Simulation summary

r²SCAN gives a self-supporting film (orientation (110), thickness 2.94 nm) of MoSi$_{2}$ (I4/mmm) (thickness: 13 atomic layers, top-side adsorbate: ordered H at 5.6 atoms/nm², temperature: 300 K, transport direction: [1-10]) (remark: not checked against measurements) a ballistic Landauer conductance per unit width at μ − E$_{F}$ = -0.2 eV of 8.29 G₀/nm, a ballistic Landauer conductance per unit width at μ − E$_{F}$ = -0.1 eV of 7.60 G₀/nm, a ballistic Landauer conductance per unit width at μ − E$_{F}$ = +0.1 eV of 8.98 G₀/nm and a ballistic Landauer conductance per unit width at μ − E$_{F}$ = +0.2 eV of 8.68 G₀/nm.
a mean-field microkinetic model on RPBE//rev-vdW-DF2 (worse than guessing on published processes) predicts that thermal ALD of Ni2Al3 on Al-terminated Ni2Al3(10-11) from Ni(Me-amd)2, then AlH3(N(CH3)3) (doses: 10 Pa for 2 s then 100 Pa for 10 s, with 5 s purges, Me-amd: N,N'-dimethylacetamidinate) (remark: this model missed its lab check; growth from the precursor alone may be false; the precursor already loosens a ligand as it lands; the model has no sink for the precursor's carbon, so any that stays limits growth; saturation is unsure, as dense layers rebuild the surface; the cycles deposit an excess of the co-reactant's metal, with solid C favoured; the co-reactant alone keeps depositing its own metal) has a net number of Al atoms deposited per unit area per cycle at 300 °C of 4.8 atoms/nm², a net number of Ni atoms deposited per unit area per cycle at 300 °C of 0.00 atoms/nm², a net number of Al atoms deposited per unit area per cycle at 400 °C of 9.8 atoms/nm² and a net number of Ni atoms deposited per unit area per cycle at 400 °C of 0.057 atoms/nm².
r²SCAN gives an In atom (bonded to 5 O; to 4 O without the defect; 3.88 Å from the defect) at an O vacancy (charge +2; the missing O was bonded to 2 In and 1 Zn; nearest metals Zn at 1.5 Å, In at 2.1 Å, Zn at 2.7 Å, In at 2.9 Å and Zn at 3.1 Å) in amorphous In-Zn oxide (In:Zn = 2:1) (remark: such values missed their lab check, which had only other elements; a learned potential made the glass) a ¹¹⁵In NMR quadrupolar coupling parameter C_Q of -358 MHz and an EFG asymmetry parameter η of 0.57.
HSE06 on r²SCAN geometries gives an In atom (bonded to 6 O at 2.06 to 2.30 Å) (the higher in coupling of 2 such) in amorphous In-Ga oxide (In:Ga = 2:1) (defect-free, quenched sample 7) (remark: such values missed their lab check, which had only other elements; a learned potential made the glass) a ¹¹⁵In NMR quadrupolar coupling parameter C_Q of -190 MHz.
RPBE predicts that Hf (P6$_{3}$/mmc) (sheared along [2-1-10] on (0001), cell otherwise free to relax) (remark: not checked against measurements) has a γ$_{eng}$ at τ$_{peak}$ of 17.5 %.
PBEsol gives a kink in the B step (close-packed, with a triangular microfacet) on the (111) surface of Co (Fm-3m) (unreconstructed, from the vicinal (13 15 7) surface with kinks 8.6 Å apart and terraces 7.1 Å wide) an E$_{kink}$(unrelaxed) − E$_{kink}$(relaxed) of 30 meV and an excess broken bonds per kink over a straight step (bond length ≤ 2.94 Å) of 1.
r²SCAN gives a Zn atom (bonded to 4 O at 1.91 to 1.96 Å) in amorphous In-Ga-Zn-O (In:Ga:Zn = 3:1:1) (quenched structure 6, no defects) (remark: such values missed their lab check; a learned potential made the glass) a QCC C_Q for Zn-67 of -14.8 MHz and an EFG asymmetry parameter η of 0.77.
PBE0-D3(BJ)/SMD//B3LYP-D4 gives the aqueous cleavage of the Si-O bond of Si(OSiH3)2F-OSiH3 (a cluster model of SiO2) by water (helped by acetic acid) (3 further explicit waters, etchant at 1 mol/L, an alternative to the lowest path found, associative path) (remark: this method missed its lab check) a maximum Gibbs energy rise from the reactants or any minimum to a later transition state at 25 °C of 61.2 kJ mol⁻¹.
r²SCAN predicts that a Ga atom (bonded to 6 O; 3.11 Å from the defect) at interstitial H (charge -1; as a hydroxyl; nearest metals Ga at 2.5 Å, Ga at 2.5 Å, Ga at 2.8 Å, Ga at 2.9 Å and Ga at 3.1 Å) in amorphous Ga$_{2}$O$_{3}$ (remark: such values missed their lab check; a learned potential made the glass; metals trap two of the electrons) has a C_Q (e²qQ/h) of ⁷¹Ga of 19.2 MHz and an EFG asymmetry parameter η of 0.68.
ωB97M-V/C-PCM//B3LYP-D4 predicts that the aqueous cleavage of the Ti-O bond of Ti(OH)F2-OTi(OH)3 (a cluster model of TiO2) by H3PO4 (3 further explicit waters, etchant at 1 mol/L, a second alternative to the lowest path found, a path on which the metal first binds the new group) (remark: this method missed its lab check; the metal has fewer neighbors than in many solids, so may react far more easily than its film; the metal may hold too few waters; ωB97M-V's barriers on metals are below measured ones; forms with a further bridge, which can be much lower, were left out) has a maximum Gibbs energy rise from the reactants or any minimum to a later transition state at 25 °C of 88.0 kJ mol⁻¹.
r²SCAN predicts that an O atom (bonded to 2 In, 1 Ga and 1 Zn; to 2 In and 1 Ga without the defect; 2.00 Å from the defect) at an O vacancy (charge +2; the missing O was bonded to 2 In, 1 Ga and 1 Zn; nearest metals Ga at 1.6 Å, Zn at 2.1 Å, In at 2.6 Å, In at 2.8 Å and Zn at 3.4 Å) in amorphous In-Ga-Zn-O (In:Ga:Zn = 2:1:2) (remark: such values missed their lab check; a learned potential made the glass) has a NQCC C_Q for ¹⁷O of 4.20 MHz and an EFG asymmetry parameter η of 0.20.
transition-state theory with Eckart tunneling on PW6B95-D3(BJ)//ωB97X-D3(BJ) gives the gas-phase oxidative addition of Si$_{2}$H$_{6}$ to CoH(PF$_{3}$)$_{3}$ to form CoH(SiH$_{3}$)$_{2}$(PF$_{3}$)$_{3}$ (remark: the same calculation in ωB97M-V missed its lab check on rates; overstated, as the saddle lies below the reactants; may be far slower at low pressure) a log10 of the high-pressure-limit rate constant (cm³ molecule⁻¹ s⁻¹) at 100 °C of -11.9, a log10 of the high-pressure-limit rate constant (cm³ molecule⁻¹ s⁻¹) at 200 °C of -12.6, a log10 of the high-pressure-limit rate constant (cm³ molecule⁻¹ s⁻¹) at 300 °C of -13.1 and a log10 of the high-pressure-limit rate constant (cm³ molecule⁻¹ s⁻¹) at 400 °C of -13.3.
r²SCAN on HSE06 geometries predicts that a Cr$_{La}$ center in hexagonal La$_{2}$O$_{3}$ (charge -2, spin 5/2, about C1 symmetry, nucleus: O with 1 Cr at 2.03 Å and 3 La at 2.35 to 2.43 Å, 2.03 Å from the atom with the most spin, mean of 2 alike) (remark: this charge is never the stable one; the ground state is unsure; in a test radical the isotropic part was over 25% off the all-electron value) has a ¹⁷O Fermi contact term of -0.54 MHz and an anisotropic ¹⁷O hyperfine coupling constant b (A∥ = a + 2b) of 1.16 MHz.
optB88-vdW//rev-vdW-DF2 predicts that transfer of one H atom from adsorbed cyclo[CCHCHCHCHCH] to the surface, giving cyclo[CCCHCHCHCH]*, on the silicon-terminated (110) facet of Mo$_{5}$Si$_{3}$ (remark: the same calculation in rev-vdW-DF2 missed its lab check) has an energy barrier for the surface reaction from the adsorbed initial state of 0.88 eV.
r²SCAN gives diffusion of the pair of substitutional F and a vacancy on N sites along the Σ5 (310)[001] symmetric tilt grain boundary in rock-salt TiN (remark: not checked against measurements) a migration energy along [001] of 2.95 eV, a migration energy along [1-30] of 2.70 eV, an excess migration barrier over bulk for the easiest direction of -0.23 eV and a migration barrier in the easiest direction minus the bulk's, plus the segregation energy of -2.12 eV.
rev-vdW-DF2 predicts that an ordered monolayer of the carboxylic acid C13H10O2 (R-COOH → RCOO* + ½ H2, R = biphenyl-4-yl) on adsorbate-free Al(111) surface (coverage 3.63 molecules nm⁻², 1 per surface cell) (remark: this kind of calculation missed its lab check; such tilts were far too large) has a chain tilt angle from the surface normal of 40 °.